First-principles data

compound; space group; system; functional; remark; result; expt.
TiVFeCo; F-43m; (110) face, film 6.1 angstroms in thickness; DFT-r2SCAN; doubtful; "density of states within about 0.2 eV of the Fermi level 0.804 states/eV per atom; spin polarisation near the Fermi level -17.87 %; largest spin moment on one atom 2.171 μB"; -
Y3Sc2Al3O12 garnet; -; neutral point defect Y_Sc, 80-atom simulation cell; DD-PBE0; -; "computed widest gap near the Fermi level 7.030 eV; computed gap between filled and empty levels 7.030 eV"; undoped Y3Sc2Al3O12 (garnet, Ia-3d): band gap 6.0 eV (298 K)
Mo3Si4; I4/mmm; neutral point defect V_Mo (14-fold site), 35-atom simulation cell; DFT-r2SCAN; -; "mean outward shift of the defect site's first shell of neighbours -0.041 Å; largest shift of a host atom 0.136 Å"; -
cubic MgO2; -; point defect Re_Mg, 1 out of 8; HSE06+SOC; -; "net spin moment of the cell 3.013 μB; largest spin moment on one atom 0.696 μB; largest orbital moment on one atom, in size 0.053 μB"; -